Compound & Space group & Case & Method & Remark & Largest on-site spin moment [μ_B] \\
\hline
Ta2Ru3Si2 & R3m & neutral Si_Ru center (site 1 of 3), 28-atom cell & LDA & - & 0.000 \\
Ag2PdCoF6 & P-1 & (110) surface, 9.6 Å film & PBEsol & - & 2.827 \\
MnPtS2O8 & C2/m & - & HSE06 & - & 4.568 \\
U2PdS4 & Fdd2 & - & PBEsol & - & 1.742 \\
SrNi2F6 & P-31m & (11-20) surface, 5.2 Å film & r2SCAN & - & 1.705 \\
MoPO4 & Cmcm & - & PBEsol & not the ground state & 1.891 \\
EuCoGe3 & I4mm & (100) surface, 6.4 Å film & HSE06 & - & 6.931 \\
Cs2OsCl5Br & I4mm & - & r2SCAN & - & 1.322 \\
Rb2RuCl4Br2 & I4/mmm & (100) surface, 7.1 Å film & r2SCAN & - & 1.457 \\
zircon-type thulium vanadate & - & (110) surface, 5.0 Å film & HSE06 & - & 1.957 \\
Mn2GeO4 & - & (010) film, about 14 Å thick, with Co for the outermost Mn & HISS & - & 4.382 \\
NbOBrI2 & C2 & neutral V_O center, 30-atom cell & optPBE-vdW & doubtful: differences from other cells or methods may come from unequal k-meshes, smearings or other settings & 0.437 \\